Calculated properties

We ran PET-MAD-S 1.6 (machine-learned potential) on NbMoW12Al2 (C2/m) and found that its isotropic aggregate V_S is 2.571 km s⁻¹ and its elastic Debye temperature θ_D is 339.8 K.
When a Fe substitutional on vanadium (Fe_V) in MgV₂P₂O₁₀ (No. 12) (1 in 6) is calculated with HSE06, the substitution energy is 4.88 eV.
We ran HSEsol on a neutral Au-on-Pd antisite defect (AuPd) in Pd₂Au (No. 139) (27-atom cell) and found that its electronic DOS in a window of about ±0.4 eV centered on the Fermi energy is 0.691 states/eV per atom.
We ran r2SCAN+D3(BJ) on S substituting for Se (site 2 of 4) in TaPt3Se8 (P-3m1) (1 in 24) and found that its substitution energy is -0.11 eV.
We ran r2SCAN on a CaAgGe₂(010) slab (No. 62) (10.8 Å film) and found that its work function φ is 3.75 eV.
When a ZrAu₃(100) slab (No. 59) (12.0 Å film) is calculated with WC, the electronic DOS in a window of about ±0.2 eV centered on the Fermi energy is 0.613 states/eV per atom.
We ran r2SCAN on a W substitutional on Re (WRe) in ReO₂F₃ (No. 14) (1 in 8) and found that its computed largest spacing between adjacent energy levels near the Fermi level is 2.255 eV and its computed highest occupied to lowest unoccupied eigenvalue gap is 1.809 eV.
We ran HSE03 on a BaCdO₂(001) slab (No. 62) (17.9 Å film) and found that its computed direct gap E_g,dir is 2.321 eV.
We ran r2SCAN on In₇P₄As₂Sb (No. 44) and found that its lattice parameter along the a axis is 4.283 Å, its b lattice parameter is 4.283 Å and its lattice parameter c is 42.38 Å.
We ran PBEsol on the (010) surface of Fe2Pd6Cu (Fmmm) (10.9 Å film) and found that its E_surf is 1.70 J/m².
We ran SevenNet-l3i5 (machine-learned potential) on a neutral O vacancy in MgYSc2O (P4/mmm) (30-atom cell, from the pure elements) and found that its ΔE_f is 6.09 eV.
We ran PBEsol on Ta₄AlS₈ (No. 216) and found that its Poisson's ratio (Voigt–Reuss–Hill average) is 0.319.
When Ga₁₀AlInSb₈As₄ (No. 1) is calculated with r2SCAN (remark: doubtful: the gap is so narrow that the bands may be inverted), the reciprocal of the direction-averaged inverse hole effective mass is 0.056 mₑ.
When an orthorhombic BaSiO₃(001) slab (18.7 Å film) is calculated with HSE06, the computed band gap is 5.20 eV.
We ran r2SCAN-L on Hf₄PtAu₇Al₄ (No. 216) (far pair) (remark: doubtful: it includes the strain energy of another functional's geometry) and found that its pair interaction energy (negative = attractive) is 0.273 eV.
When a freestanding sheet of Li₂HfCl₆ is calculated with HSE06, the electron affinity is 3.41 eV.